First-principles data

PET-OMAD-S (machine-learned potential) run on trigonal BaAlSiH (#156) finished: elastic tensor component C44 = 41.19 GPa, max. Γ phonon freq. (computed cell) = 1216 cm-1, polycrystalline Poisson's ratio ν (Hill average) = 0.200, longitudinal sound velocity vl (polycrystalline) = 4.987 km/s, transverse elastic wave velocity in the polycrystal = 3.053 km/s, Debye temperature ΘD from the average sound velocity = 367.5 K
r²SCAN run on trigonal niobium hemicarbide (#164), pressurized to 12 GPa finished: ρλ figure of merit for basal-plane transport = 23.68 10⁻¹⁶ Ω m², ρ × λ parallel to the c axis = 21.11 10⁻¹⁶ Ω m²